Calculated properties

| Formula | System | Theory | Quadrupole coupling eQVzz/h of ⁶⁹Ga [MHz] | Field-gradient asymmetry η | Net spin on the atom (in its Voronoi cell) [electrons] | Net s spin on the atom (in its PAW sphere) [electrons] | Net p spin on the atom (in its PAW sphere) [electrons] |
|---|---|---|---|---|---|---|---|
| wurtzite gallium nitride | Ga-site Mn adjacent to Ga-site Sc (Mn_Ga–Sc_Ga), charge +2, spin 1, about Cs symmetry, nucleus: Ga with 4 N at 1.92 to 2.06 Å, 3.27 Å from the atom with the most spin, mean of 2 alike | HSE06 hybrid DFT | 31.9 | 0.17 | 0.007 | 0.003 | 0.005 |